DFT results

LaAu2Zn2 in Fmmm / DFT (PBEsol) / volume 20 Å³ per atom
lanthanum yttrium lutetium oxide LaY$_2$LuO$_6$ in P3m1 / WC / volume 14 Å³ per atom
B$_2$GaInN$_4$ in I-42m / PET-OMAD-S (machine-learned potential) / volume 9 Å³ per atom
intermetallic Hf$_2$Pt$_2$ZnHg in C2/m / r2SCAN+SOC / volume 18 Å³ per atom
strontium indium nitride SrInN in P4/nmm / DFT (PBEsol) / volume 20 Å³ per atom
yttrium aluminum nitride Y$_2$AlN$_3$ in Immm / PET-OMat-S (machine-learned potential) / volume 13 Å³ per atom
BiClSe in R3m / PBEsol+D3(BJ) / volume 28 Å³ per atom
Ga$_2$GeMgN$_4$ in I-42m / r2SCAN meta-GGA / volume 12 Å³ per atom